BiFeB2O6 (R-3) by HSE06 (remark: not the ground state; without LO-TO splitting) -> highest-frequency Γ mode without LO–TO splitting 1256 cm-1
VW (Fd-3m), 2 + 2 superlattice by r²SCAN -> electron-phonon coupling strength λ 0.471, electron mean free path at 300 K 7.705 nm